MS0 gives Hf2Se3S in P-3m1 a mean electron mass of 0.47 electron masses.

MS0 gives Sr2SnSe3 in P-3m1 a mean electron mass of 0.29 electron masses.

rev-vdW-DF2 predicts that Li2MgHgF6 in R3 has a mean electron mass of 0.61 electron masses.

DFT-PBEsol gives CsGaTe2 in P4_2/m a mean electron mass of 0.59 electron masses.

r2SCAN+D4+SOC predicts that Mg4Ga2AsPN8 in Pm has a mean electron mass of 0.28 electron masses.

DFT-HSE06 predicts that half-Heusler TaIrGe has a mean electron mass of 0.28 electron masses.

HISS gives Cd2Ge2P3As in C2 a mean electron mass of 0.11 electron masses.

DFT-r2SCAN predicts that InGaSb2O8 in P-1 has a mean electron mass of 0.24 electron masses.

DFT-r2SCAN gives RbZnSb in P-6m2 a mean electron mass of 0.07 electron masses.

DFT (LDA) predicts that Ba3S2Se in P-3m1 has a mean electron mass of 0.40 electron masses.

mBJ gives K2YBiTe4 in P2/m (remark: doubtful) a mean electron mass of 0.33 electron masses.

optB88-vdW predicts that AlNbO4 in F-43m has a mean electron mass of 2.29 electron masses.

DFT (LDA) predicts that YAlTe3 in P2_1/m (remark: doubtful) has a mean electron mass of 0.38 electron masses.

r2SCAN+SOC predicts that Na3BiS4 in I-42m has a mean electron mass of 0.69 electron masses.

rev-vdW-DF2 predicts that SrGe5Te6 in C2/m has a mean electron mass of 0.13 electron masses.

DFT-r2SCAN predicts that InGa3Al4P8 in R3m has a mean electron mass of 0.36 electron masses.

DFT-HSE06 gives NaAlSe2S in Cm a mean electron mass of 0.17 electron masses.

vdW-DF2 gives GaAlTe2 in P-6m2 a mean electron mass of 0.08 electron masses.

DFT-r2SCAN gives AgZnVS2O2 in C2 a mean electron mass of 1.30 electron masses.

rVV10 gives Ge2LaNbO6 in R3 a mean electron mass of 2.07 electron masses.

DFT-r2SCAN gives Pb5SnTe6 in P-3m1 (remark: doubtful) a mean electron mass of 0.15 electron masses.

OFR2 predicts that BAl4Sb5 in Cm has a mean electron mass of 0.28 electron masses.

DFT-r2SCAN gives YTeH in P6_3/mmc a mean electron mass of 0.36 electron masses.

r2SCAN+SOC predicts that Cd2Pb2STe3 in P3m1 (remark: doubtful) has a mean electron mass of 0.38 electron masses.

TASK gives RbAlSi in P-6m2 (remark: doubtful) a mean electron mass of 0.35 electron masses.

DFT-r2SCAN gives Ag4I3Br in I-42m a mean electron mass of 0.21 electron masses.

EV93 predicts that MgAl2GeO6 in R3 has a mean electron mass of 0.42 electron masses.

M11-L predicts that HgZn3Se3Te in R3m has a mean electron mass of 0.13 electron masses.

DFT-r2SCAN predicts that BaCa3CdTe5 in Cm has a mean electron mass of 0.81 electron masses.

MS1 predicts that NaK3Br4 in Cmmm has a mean electron mass of 0.40 electron masses.

optB88-vdW predicts that Tl3NbO4 in Imm2 has a mean electron mass of 0.74 electron masses.

DFT-HSE06 gives AlGa3Se4 in C2 a mean electron mass of 0.24 electron masses.